wurtzite GaN with Ca on 4.17% of the cation sites and Nb on 2.08% of the cation sites, stress-free, one quasi-random Ga45Ca2NbN48 cell, uniform polarization reversal through the layered hexagonal structure / DFT (LDA) (remark: not checked against measurements) / barrier height for polarization switching 415.2 meV per formula unit / end-point energy difference of the switching path (final minus initial) at fixed dopant arrangement 0.8 meV per formula unit / half of the polarisation reversal 2P_s along the c-axis 133.2 μC/cm2
TiC (space group Fm3̄m), Cuᵢ migration / optB86b-vdW on r2SCAN geometries (remark: not checked against measurements) / barrier to long-range 3D migration 2.02 eV / highest saddle-point energy along the Cu diffusion path relative to bulk Cu 7.54 eV / E_int − E_min, with E_int for the true interstitial and E_min for the lowest-energy form, on a host site 0.44 eV / activation energy for migration as a true interstitial, with no stop on a host atom's site 1.58 eV
free pair of neutral gallium and hafnium atoms, ΔE = E_pair − ΣE_atom, lowest electronic state identified / scalar-relativistic r2SCAN (remark: not checked against measurements) / V(r = 0.8 Å) 442.4 eV / V(r = 0.9 Å) 266.8 eV
aqueous cleavage of the Si-Cl bond of Si(OSiH3)(OH)2-Cl (a cluster model of SiO2 with leftover Cl) by water, direct reaction in pure water with 3 more waters included explicitly, no intermediate adduct / PBE0-D3(BJ)/SMD//B3LYP-D4 (remark: this method missed its lab check; the change with temperature is unreliable) / log10 of the per-bond transition state theory rate in s⁻¹ at 80 °C in pure H2O 5.1 / log10 of the per-bond transition state theory rate in s⁻¹ at 160 °C in pure H2O 5.2
free pair of neutral strontium and iodine atoms, lowest-lying state found, central collision (b = 0), energy in the centre-of-mass frame / scalar-relativistic LDA (remark: not checked against measurements) / internuclear separation at closest approach for E = 1000 eV 0.700 Å / internuclear separation at closest approach for E = 3000 eV 0.4932 Å
H + SiH(CH₃)₃ → H₂ + SiH(CH₂)(CH₃)₂ (abstraction, gas phase) / transition-state theory with Eckart tunneling on CCSD(T)//ωB97X-D3(BJ) (remark: this method's rates of abstraction were about tenfold off measurements) / log₁₀ of the rate coefficient in cm³ molecule⁻¹ s⁻¹ at 100 °C in the high-pressure limit -15.6 / log₁₀ of the rate coefficient in cm³ molecule⁻¹ s⁻¹ at 200 °C in the high-pressure limit -14.6 / log₁₀ of the rate coefficient in cm³ molecule⁻¹ s⁻¹ at 300 °C in the high-pressure limit -13.9 / log₁₀ of the rate coefficient in cm³ molecule⁻¹ s⁻¹ at 400 °C in the high-pressure limit -13.3
the aqueous cleavage of the Si-O bond of SiF3-OSi(OH)F2 (a cluster model of SiO2) by F⁻, 3 further explicit waters, etchant at 1 mol/L, associative path / ωB97M-V/SMD//B3LYP-D4 (remark: this method missed its lab check; the vibrations don't confirm a saddle) / TS4 Gibbs energy ΔG referenced to the separate reactants at 25 °C (Si–O bond rupture) -20.3 kJ/mol
TiAl₃ (space group I4/mmm), Fe diffusion via vacancies, on the Al sublattice, in a pair with one Al vacancy / PBEsol on r2SCAN geometries (remark: the same calculation in r2SCAN missed its lab check; an upper bound) / diffusion activation energy at constant vacancy concentration 0.63 eV
gaseous MeN=CH2, name: N-methylmethanimine / ωB97X-D3(BJ) / shortest carbon–hydrogen bond length 1.090 Å / longest C-H bond 1.099 Å / shortest carbon–nitrogen bond length 1.259 Å / longest C-N bond 1.451 Å
amorphous indium gallium zinc oxide with an atomic ratio of In:Ga:Zn = 2:1:1, O atom (bonded to 3 In and 1 Ga; 2.83 Å from the defect) at an O vacancy holding one H (charge -1; as H on metal; the missing O was bonded to 4 In; nearest metals In at 1.9 Å, In at 2.4 Å, In at 2.7 Å, In at 2.9 Å and In at 3.5 Å) / DFT (r2SCAN) (remark: such values missed their lab check; a learned potential made the glass; it may ionize in a larger cell; metals trap two of the electrons, and in HSE06 such forms are almost never as stable as charge +1) / NQCC C_Q for ¹⁷O 2.48 MHz / electric-field-gradient (EFG) asymmetry η 0.73
amorphous InZnO_x (In/Zn = 1/3), Zn atom (bonded to 4 O; 3.31 Å from the defect) at interstitial H (charge -1; as a hydroxyl; nearest metals Zn at 2.3 Å, Zn at 2.5 Å, Zn at 2.6 Å, In at 2.7 Å and Zn at 3.0 Å) / DFT (r2SCAN) (remark: not checked against measurements; a learned potential made the glass; it may ionize in a larger cell; metals trap two of the electrons, and in HSE06 such forms are almost never as stable as charge +1; without the cell's charged background, about 0.2 eV higher per unit of positive charge; with the core hole its sign may differ) / initial-state Zn 1s core-level binding energy shift relative to the Zn average in the defect-free film 0.31 eV / change in the atom's initial-state Zn 1s binding energy on introducing the defect 0.00 eV
aqueous HF etch reaction that breaks the In-O bond of [In(OH)₃-OSi(OH)₃]⁻ (In-silicate model cluster), 3 additional explicit H₂O, etchant at 1 mol L⁻¹, path starting with binding of the new group at the metal center / LC-ωPBE-D3(BJ)/SMD//B3LYP-D4 (remark: this method missed its lab check; the metal has fewer neighbors than in many solids, so may react far more easily than its film; the metal may hold too few waters; ωB97M-V's barriers on metals are below measured ones; forms with a further bridge, which can be much lower, were left out) / Gibbs energy of activation at 25 °C taken as the largest increase from the reactants or any preceding minimum 32.8 kJ/mol / log10 of the pseudo-first-order Eyring rate constant per bond in s⁻¹ at 25 °C and 1 mol/L etchant 7.0
reaction Ti(N(CH3)2)2* → Ti(N(CH3)2)* + N(CH3)2* on Si-terminated C54-TiSi2(111) / RPBE//rev-vdW-DF2 (remark: this method puts whole depositions too far uphill) / Δ_rE for separately adsorbed species -0.09 eV
wurtzite GaN with Be on 8.33% of the cation sites and O on 8.33% of the anion sites, stress-free, one quasi-random Ga44Be4N44O4 cell, uniform polarization reversal through the layered hexagonal structure / HSE06 on r2SCAN+rVV10 geometries / computed VBM–CBM gap (at the transition state) 2.87 eV
polar orthorhombic (Pca21) Hf0.5Zr0.5O2 with Gd on 12.5% of the cation sites, Ti on 6.25% of the cation sites and compensating vacancies on 3.12% of the O sites, stress-free, one quasi-random Hf13Zr13Gd4Ti2O62 cell, uniform polarization reversal with oxygen crossing the cation planes, through Pbcm / r2SCAN+rVV10 (remark: the polar phase is strongly distorted; 4f levels left out) / transition-state cell volume normalized per cation site 33.94 Å^3 / computed VBM–CBM gap (at the transition state) 3.34 eV
α-quartz SiO2 (space group P3221), Ga on Si's site next to P on Si's site, charge -1, spin 1/2, about C1 symmetry, nucleus: O with 1 P at 1.54 Å and 1 Ga at 1.83 Å, 1.54 Å from the atom with the most spin / PBEsol on HSE06 geometries (remark: this charge is never the stable one) / isotropic hyperfine parameter a for ¹⁷O -19.4 MHz / electron–nuclear dipolar coupling constant T for ¹⁷O (A∥ = A_iso + 2T) -6.53 MHz / quadrupolar coupling constant χ of oxygen-17 -6.86 MHz / N↑ − N↓ in the atom's Voronoi cell 0.040 electrons
(CH₃)₃CNH* → (CH₃)₃CN* + H* on the Si-terminated Mo₃Si(110) surface / r2SCAN+rVV10//rev-vdW-DF2 (remark: not checked against measurements) / Δ_rE for separately adsorbed species 0.26 eV
free-standing (110) film of 11 cation layers cut from zinc blende (F-43m) GaN, pristine surface, indexed using lattice parameters 4.5, 4.5 and 4.5 Å / r2SCAN+rVV10 (remark: not checked against measurements; the k-mesh can miss a band edge) / χ (bulk CBM, two-surface average) 4.04 eV
first transition state in the aqueous oxidation of the Si-C bond of Si(OH)3-CH2SiH3 (a cluster model of SiC or SiCO) by H2O2, 3 further explicit waters, etchant at 1 mol/L, multistep oxidation; at this point: Si-O forms and 2 H transfers / ωB97M-V/SMD//B3LYP-D4 / Wiberg bond index of the Si–C bond to the leaving group 0.72 / IAO partial charge of the central Si 1.78 e / IAO-derived partial atomic charge on the C being displaced -1.12 e / WBI(Si–O, forming) 0.40
HfO₂ in the polar orthorhombic Pca2_1 structure with La replacing 12.5% and Ce replacing 6.25% of the cations, charge-balanced by vacancies on 3.12% of the O sites, 0 GPa, Hf₂₆La₄Ce₂O₆₂ quasirandom supercell, single configuration / DFT (r2SCAN) (remark: not checked against measurements; the polar phase is strongly distorted) / mean optical dielectric constant 4.80
RhAl (110) face, CsCl-type, carrying 8.0 deposited hydrogen atoms per square nanometre, put down at random and annealed, mean over 2 configurations, 100 Å² surface unit cell / r2SCAN + Boltzmann transport (remark: this method missed its lab check on pure metals; a wider cell would probably scatter more) / 1 − p, with p the Fuchs specularity parameter (0 for specular reflection) 0.399 / one surface's contribution to (ρ − ρ_0)d in a thick film, averaged over all current directions 11.30 μΩ cm nm / excess resistivity × film thickness per surface, thick-film limit, for current flow along [001] 14.07 μΩ cm nm / excess resistivity × film thickness per surface, thick-film limit, for current flow along [11̄0] 8.56 μΩ cm nm
Co (space group P63/mmc), free-standing 0.99 nm thick (0001) film, 5 atomic layers, 300 K, current along [11-20] / RPBE on rescaled PBEsol geometries (remark: not checked against measurements; a lower magnetic state may have been missed) / ballistic conductance per unit width 16.2 G₀/nm / G_ballistic/A 1.24 ×10¹⁵ S/m² / ballistic G/A as a fraction of the bulk value 1.16 / relative conductivity σ/σ_bulk (constant-τ approximation, same τ for both) 1.18 / G↑/(G↑ + G↓) in the ballistic limit (↑ = majority spin) 42 %
Si(110) with adsorbed H covering the rest of the surface, band of the symmetric Ge-H stretch of GeH3 bonded to Si (one mode per cell) at the reacting site after the step GeH4(g) → GeH3* + H* (at two bonded surface atoms (bare Si and bare Si)), A_cell = 1.3 nm² / DFT-PBEsol (remark: not checked against measurements; the product may have lower forms) / infrared intensity I_⊥ (per cell, field perpendicular to the surface plane) 34 km/mol
reaction P2* → 2 P* on Al-terminated Al₃Ta(110) / rev-vdW-DF2 (remark: not checked against measurements) / Δ_rE for separately adsorbed species 0.24 eV